monoclinic ordered K0.5Li0.5MgBr3 (C2/c) | r2SCAN+rVV10 | electron occupation of the 3p subshell per potassium atom: 6.0 | normalized first moment of the occupied K 3p projected density of states about the VBM: -11.58 eV | electron occupation of the 4p subshell per bromine atom: 5.7 | normalized first moment of the occupied Br 4p projected density of states about the VBM: -1.21 eV